Simulation summary

HSE06 gives In2 Se3 [Cm] (carriers: both) a HSE06 conduction-band effective mass in the light-mass direction of 0.31 m_e, a HSE06 electron effective mass along the heaviest direction of 1.50 m_e, an assured DOS mass m$_{d}$* for electrons from HSE06 of 0.69 m_e, an electron complexity factor (HSE06) of 3.6, an assured electron Fermi-surface complexity factor N$_{v}$*K* at the HSE06 level of 2.1 and a minimum same-k energy spacing from the lowest conduction band to the next near the conduction band minimum in HSE06 of 0.08 eV.
HSE06 predicts that ordered CdTe$_{0.75}$S$_{0.25}$ [R3m] (carriers: both) has a HSE06 conduction-band effective mass in the light-mass direction of 0.12 m_e, a HSE06 electron effective mass along the heaviest direction of 0.14 m_e, an assured DOS mass m$_{d}$* for electrons from HSE06 of 0.13 m_e, an electron complexity factor (HSE06) of 0.9, an assured electron Fermi-surface complexity factor N$_{v}$*K* at the HSE06 level of 0.9 and a minimum same-k energy spacing from the lowest conduction band to the next near the conduction band minimum in HSE06 of 1.41 eV.
HSE06 predicts that S1 Sb4 Se1 Sr8 [I$\bar{4}$] (carriers: both) has a HSE06 conduction-band effective mass in the light-mass direction of 0.17 m_e, a HSE06 electron effective mass along the heaviest direction of 0.81 m_e, a HSE06 electron DOS mass of 0.40 m_e, an assured DOS mass m$_{d}$* for electrons from HSE06 of 0.40 m_e, an electron complexity factor (HSE06) of 1.2 and an assured electron Fermi-surface complexity factor N$_{v}$*K* at the HSE06 level of 1.2.
HSE06 gives Sb2TeS2 [Pnma] (carriers: electrons) a HSE06 conduction-band effective mass in the light-mass direction of 0.23 m_e, a HSE06 electron effective mass along the heaviest direction of 1.24 m_e, an assured DOS mass m$_{d}$* for electrons from HSE06 of 0.83 m_e, an electron complexity factor (HSE06) of 2.7, an assured electron Fermi-surface complexity factor N$_{v}$*K* at the HSE06 level of 2.4 and a minimum same-k energy spacing from the lowest conduction band to the next near the conduction band minimum in HSE06 of 0.05 eV.
HSE06 gives hexagonal ZnTiO$_{3}$ (carriers: electrons) a HSE06 conduction-band effective mass in the light-mass direction of 2.53 m_e, a HSE06 electron effective mass along the heaviest direction of 5.16 m_e, an assured DOS mass m$_{d}$* for electrons from HSE06 of 9.70 m_e, an electron complexity factor (HSE06) of 7.8, an assured electron Fermi-surface complexity factor N$_{v}$*K* at the HSE06 level of 7.8 and a minimum same-k energy spacing from the lowest conduction band to the next near the conduction band minimum in HSE06 of 0.11 eV.
HSE06 predicts that As2 Ba1 Cd2 [I4/mmm] (carriers: both) has a HSE06 conduction-band effective mass in the light-mass direction of 0.21 m_e, a HSE06 electron effective mass along the heaviest direction of 1.88 m_e, an assured DOS mass m$_{d}$* for electrons from HSE06 of 0.42 m_e, an electron complexity factor (HSE06) of 1.7, an assured electron Fermi-surface complexity factor N$_{v}$*K* at the HSE06 level of 1.7 and a minimum same-k energy spacing from the lowest conduction band to the next near the conduction band minimum in HSE06 of 0.89 eV.
HSE06 gives La1 O1 Sb1 Zn1 [P4/nmm] (carriers: both) a HSE06 conduction-band effective mass in the light-mass direction of 0.13 m_e, a HSE06 electron effective mass along the heaviest direction of 1.48 m_e, an assured DOS mass m$_{d}$* for electrons from HSE06 of 0.28 m_e, an electron complexity factor (HSE06) of 1.8, an assured electron Fermi-surface complexity factor N$_{v}$*K* at the HSE06 level of 1.8 and a minimum same-k energy spacing from the lowest conduction band to the next near the conduction band minimum in HSE06 of 1.06 eV.
HSE06 gives ordered PbI$_{1.5}$Cl$_{0.5}$ [Pmn2$_{1}$] (carriers: electrons) a HSE06 conduction-band effective mass in the light-mass direction of 0.66 m_e, a HSE06 electron effective mass along the heaviest direction of 2.48 m_e, an assured DOS mass m$_{d}$* for electrons from HSE06 of 1.43 m_e, an electron complexity factor (HSE06) of 1.2, an assured electron Fermi-surface complexity factor N$_{v}$*K* at the HSE06 level of 1.2 and a minimum same-k energy spacing from the lowest conduction band to the next near the conduction band minimum in HSE06 of 0.04 eV.